DFT results

Within r2SCAN+U+rVV10, AgVI$_{3}$ (R3c) is found to have a bulk modulus of 39 GPa.
Ti$_{2}$VCN$_{2}$ (R3m) was studied in r2SCAN, where its bulk modulus equals 295 GPa.
Within r2SCAN, NaCoH$_{4}$ (P4/mmm) is found to have a bulk modulus of 57 GPa.
As measured, NbC (Fm-3m) has a bulk modulus of 320 GPa (298 K, isothermal). Within r2SCAN, NbC (P6$_{3}$/mmc) (nonmagnetic calculation) is found to have a bulk modulus of 312 GPa.
Within PBEsol, Ca$_{2}$CoPd$_{2}$Si (C2/m) is found to have a bulk modulus of 109 GPa.
Within PBEsol, Mg$_{3}$MoN$_{4}$ (P$\bar{1}$) is found to have a bulk modulus of 148 GPa.
Sr$_{8}$ON$_{4}$ (F$\bar{4}$3m) was studied in r2SCAN+rVV10, where its bulk modulus equals 46 GPa.
Within r2SCAN, Mn$_{3}$GaB (Pm$\bar{3}$m) is found to have a bulk modulus of 103 GPa.
Within r2SCAN+rVV10, Fr6Te2S (P-62m) is found to have a bulk modulus of 15 GPa.
Ca$_{4}$Lu$_{2}$Mn$_{3}$Al$_{9}$ (C2) was studied in r2SCAN, where its bulk modulus equals 64 GPa.
Within r2SCAN, Ba$_{2}$Mn$_{3}$CuGe$_{4}$ (P4/nmm) is found to have a bulk modulus of 60 GPa.
Be$_{2}$B$_{6}$O$_{11}$ (P$\bar{1}$) was studied in r2SCAN, where its bulk modulus equals 259 GPa.
CaBe$_{4}$SiP$_{2}$ (R$\bar{3}$m) was studied in r2SCAN, where its bulk modulus equals 90 GPa.
LuY3Cu4Ge2Si2 (Cmcm) was studied in r2SCAN+rVV10, where its bulk modulus equals 103 GPa.
Experimentally, GaP (F-43m) has a bulk modulus of 88.7 GPa (zincblende). Within r2SCAN, GaP is found to have a bulk modulus of 88 GPa.
Al(AsF$_{6}$)F$_{2}$ (C2/m) was studied in r2SCAN, where its bulk modulus equals 42 GPa.
Within r2SCAN, Fe5CoGeP2 (Pm) is found to have a bulk modulus of 115 GPa.
Within r2SCAN+U, tetragonal SrCuO$_{2}$ is found to have a bulk modulus of 123 GPa.
Within r2SCAN+rVV10, MgCrSb (P4/nmm) is found to have a bulk modulus of 63 GPa.
CsBi$_{2}$VO$_{6}$ (P2$_{1}$/m) was studied in r2SCAN+rVV10, where its bulk modulus equals 36 GPa.
Mg$_{7}$Zn$_{2}$Fe$_{21}$O$_{39}$N (Cm) was studied in r2SCAN, where its bulk modulus equals 177 GPa.
Within r2SCAN+U, CoFe$_{3}$V$_{2}$O$_{10}$ (C2) is found to have a bulk modulus of 130 GPa.
CuFeSc$_{2}$O$_{5}$ (P$\bar{6}$m2) was studied in r2SCAN+U, where its bulk modulus equals 173 GPa.
Fe$_{3}$WO$_{6}$ (Pa$\bar{3}$) was studied in r2SCAN+U, where its bulk modulus equals 123 GPa.
YCu3InTc3O12 (R-3) was studied in r2SCAN+U, where its bulk modulus equals 219 GPa.
BaZrSeS$_{2}$ (Pnma) was studied in r2SCAN+rVV10, where its bulk modulus equals 58 GPa.
Measurements on LaF3 (phase not stated) find a bulk modulus of 160.5 GPa (high-pressure phase). Within r2SCAN, LaF$_{3}$ (P6$_{3}$/m) is found to have a bulk modulus of 54 GPa.
Within r2SCAN, Ti$_{5}$VNi$_{4}$ (P4/m) is found to have a bulk modulus of 154 GPa.
Co$_{5}$Ge (Cmmm) was studied in r2SCAN, where its bulk modulus equals 182 GPa.
WRe$_{4}$OsC$_{3}$ (Cmc2$_{1}$) was studied in r2SCAN, where its bulk modulus equals 415 GPa.
Na$_{4}$MgWO$_{6}$ (Fdd2) was studied in r2SCAN+rVV10, where its bulk modulus equals 98 GPa.
Within PBEsol, La$_{4}$Co$_{5}$Ru (C2/m) is found to have a bulk modulus of 92 GPa.